DFT results

## a single Cr adatom on Ir(100)
RPBE results
remark: the same calculation in r2SCAN+rVV10 missed its lab check on metal adatoms; functionals disagree on its spin
adsorption energy from the free atom (negative if bound): -3.744 eV

## In-Ga-Zn oxide (amorphous, 1:4:1 metal atomic ratio), Zn atom (bonded to 4 O; 3.83 Å from the defect) at an O vacancy (charge 0; the missing O was bonded to 3 Ga and 1 Zn; nearest metals Ga at 1.4 Å, Ga at 1.8 Å, Ga at 2.4 Å, Zn at 2.5 Å and Ga at 3.7 Å)
HSE06 on r²SCAN geometries results
remark: such values missed their lab check; a learned potential made the glass
quadrupole coupling C_Q of ⁶⁷Zn: -30.8 MHz

## amorphous In-Ga oxide (In:Ga = 1:1), O atom (bonded to 2 In and 1 Ga at 1.88 to 2.18 Å), defect-free, quenched sample 6
HSE06 on r²SCAN geometries results
remark: such values missed their lab check; a learned potential made the glass
quadrupole coupling C_Q of ¹⁷O: 2.82 MHz

## amorphous Ga-Zn oxide (Ga:Zn = 2:1), O atom (neighbours Ga at 1.83 Å (which has 4 O), Zn at 1.93 Å (4 O), Ga at 2.10 Å (5 O)), defect-free, quenched sample 6, 1 eV broadening, energy scale calibrated to ZnO's measured peak
LAK with a full core hole on r²SCAN geometries results
remark: not checked against measurements; a learned potential made the glass
peak cross-section of the O K-edge absorption (1st of 2 peaks): 0.95 Mb
peak cross-section of the O K-edge absorption (2nd of 2 peaks): 0.89 Mb

## cleavage of SiH3N(CH3)2* into SiH2N(CH3)2* and H* on CsCl-structured RuSi(110) with Ru/Si termination and 7.2 preadsorbed Cl per nm², 0.97 nm² cell
rev-vdW-DF2 results
remark: this method missed its lab check on clean surfaces' barriers; the barrier may be too high, as the path starts above the reactants' lowest state; the surface itself rearranges; the layer rearranges into a higher form than its reference, and a lower one may exist
energy of the transition state relative to the gas-phase reactant: -0.74 eV
energy of the transition state less that on the clean surface, both relative to the gas: 1.23 eV

## germanium (100)-(2×1) surface, dimer dangling bonds each saturated by one H, reaction Ge-H* + SiH2Cl2 → Ge-SiH2Cl* + HCl (ligand exchange on a hydrogen-ended surface), 1.28 nm² cell
transition-state theory on rev-vdW-DF2//r²SCAN+rVV10 results
remark: not checked against measurements
log10 of the rate constant of crossing the barrier in s⁻¹ (from the adsorbed state, 300 °C): 0.0
log10 of the rate constant of crossing the barrier in s⁻¹ (from the adsorbed state, 400 °C): 1.9

## Cu in Fm-3m, Co solute atom at the (111) surface, unreconstructed, with the B step (close-packed, with a triangular microfacet), on the vicinal (332) surface with terraces 11.7 Å wide, one Co per 7.6 Å of step, with Co as an adatom on the terrace, in an fcc hollow
PBEsol results
magnetic moment of Co: 2.0 μB

## hydroxylated monoclinic HfO2(-111), with 2.3 terminal OH and 2.3 bridging OH per nm², Cl atom (bonded to Hf of the surface; accepting an H bond from O) of reacted SiMe2Cl2 (split into C2H6ClSi (on Hf and O) and Cl (on Hf)), coverage 0.76 per nm²
HSE06 ΔSCF on r²SCAN+rVV10 geometries results
remark: not checked against measurements; other products may be lower
core-level Cl 2p3/2 binding-energy shift (relative to Cl bonded to Si in gaseous SiMe2Cl2): -2.91 eV

## monoclinic ZrO2 in P21/c, defect pair of interstitial F and F at the O position, charge +1, spin 1/2, on the O site with 3 Zr at a mean 2.09 Å, about C1 symmetry
DD-PBE0 on HSE06 geometries results
net spin on all the F atoms: 0.13 electrons
net spin on all the O atoms: 0.90 electrons
net spin on all the Zr atoms: -0.03 electrons

## CH3C(CH2)CH3* → CH3C(CH2)CH2* + H* on Al/Cu-terminated θ-CuAl2(101)
harmonic transition-state theory on optB88-vdW//rev-vdW-DF2 results
remark: the same calculation in rev-vdW-DF2 missed its lab check on barriers
log10 of the forward rate constant in s⁻¹ (200 °C): 6.8
log10 of the forward rate constant in s⁻¹ (300 °C): 7.7
log10 of the forward rate constant in s⁻¹ (400 °C): 8.3
log10 of the reaction probability per collision from the gas (300 °C): -3.8

## In-Ga-Zn oxide (amorphous, 2:1:2 metal atomic ratio), O atom (bonded to 3 In and 1 Zn; 3.31 Å from the defect) at an O vacancy (charge +2; the missing O was bonded to 2 In, 1 Ga and 1 Zn; nearest metals Ga at 2.1 Å, Zn at 2.4 Å, In at 2.4 Å, In at 2.7 Å and Ga at 3.0 Å)
LAK on r²SCAN geometries results
remark: such values missed their lab check; a learned potential made the glass; includes a lasting rearrangement of the glass; the sign means little, as η is near 1
quadrupole coupling C_Q of ¹⁷O: -1.46 MHz

## bare Pd(111), N atom (in H6NSi3; bonded to 3 Si, and to Pd of the surface) of reacted trisilylamine (split into H6NSi3 (on Pd) and 3 × H (on Pd)), coverage 0.95 per nm²
r²SCAN ΔSCF on r²SCAN+rVV10 geometries results
remark: not checked against measurements; other products may be lower
core-level N 1s binding-energy shift (relative to N bonded to 3 Si in gaseous SiH3(NSi2H6), after adding the adsorbate-free surface's work function): -1.58 eV
initial-state part of the N 1s shift (relative to N bonded to 3 Si in gaseous SiH3(NSi2H6), after adding the adsorbate-free surface's work function): 1.68 eV
final-state (screening) part of the N 1s shift (relative to N bonded to 3 Si in gaseous SiH3(NSi2H6), after adding the adsorbate-free surface's work function): -3.26 eV